DFT results

With r²SCAN, we obtain for Y2CoRu2 in Cmce a net spin moment of 0.0 Bohr magnetons per atom.
With GGA-PBEsol, we obtain for Be<sub>2</sub>FeRh in Fm-3m (remark: the magnetic order is undecided) a net spin moment of 0.5 Bohr magnetons per atom.